Computed values

Compound  Space group  System  Theory  Remark  Result
PbSi<sub>3</sub>  C2/m  -  SCAN  doubtful  density of states within about 0.2 eV of the Fermi level 0.032 states/eV per atom
monoclinic ordered MoS$_{0.25}$Se$_{0.25}$Te$_{1.5}$  Pm, #6  uniaxial strain ε = +1.5% along [010]  rev-vdW-DF2  -  mean electron mass 0.59 electron masses
WNbSe<sub>2</sub>Te<sub>2</sub>  P-6m2  -1.5% [11-20] uniaxial strain, lateral dimensions fixed  rev-vdW-DF2  -  density of states within about 0.2 eV of the Fermi level 0.599 states/eV per atom; energy relative to the unstrained cell 2.546 meV/atom; uniaxial stress, positive in tension -2.120 GPa
iridium monosilicide  P2<sub>1</sub>3  -  CHGNet 0.3.0 (machine-learned potential)  without LO-TO splitting  top optical phonon 215 cm⁻¹
Mg2ScGa3O8  Cm  -  GGA-PBEsol  -  theoretical smallest direct gap 2.463 eV
TaBiPb<sub>2</sub>O<sub>6</sub>  Pmm2  -  HSE06@PBE  -  theoretical band gap 2.31 eV
MoTiS<sub>2</sub>Se<sub>2</sub>  P3m1  in the WMoS<sub>2</sub>Se<sub>2</sub> lattice  PBE+D3(BJ)  -  mean distance to the nearest neighbour 2.436 Å; mean distance from the Ti site to its 6 nearest neighbours 2.457 Å
AlMg<sub>3</sub>  Pm-3m  -  PBE+U  -  elastic constant C44 26.29 GPa; Poisson's ratio (Hill average) 0.273; longitudinal speed of sound in a polycrystal 6.195 km/s; transverse speed of sound in a polycrystal 3.464 km/s; elastic Debye temperature 415.6 K
HfSn<sub>2</sub>Mg<sub>2</sub>O<sub>8</sub>  C2/m  -  TPSS  doubtful: it includes the strain energy of another functional's geometry  energy of formation -2.37 eV per atom
ZnMg<sub>3</sub>O<sub>4</sub>  Pm-3m  -  GGA-PBEsol  -  mean electronic relative permittivity 3.833
AlCr<sub>3</sub>B<sub>4</sub>  Pmmm  +1.5% axial strain in the [010] direction  GGA-PBE  -  density of states within about 0.2 eV of the Fermi level 0.472 states/eV per atom
bcc elemental ruthenium  -  -  GGA-PBE  -  density of states at the Fermi level 1.951 states/eV per atom
Ga<sub>2</sub>In<sub>2</sub>P<sub>3</sub>As  Pmm2  -  revPBE+D3(BJ)  -  theoretical band gap 0.79 eV
ZrSn3S8  R-3m  -  B3LYP  -  theoretical band gap 1.84 eV
AlSc<sub>2</sub>InO<sub>6</sub>  R3  -  PET-OMAD-S (machine-learned potential)  -  volume 11.0 Å³ per atom
PbVS<sub>2</sub>  P6<sub>3</sub>/mmc  -1% biaxial strain parallel to (11-20)  GGA-PBEsol  -  energy relative to the unstrained cell 2.463 meV/atom; mean in-plane stress, positive in tension -2.082 GPa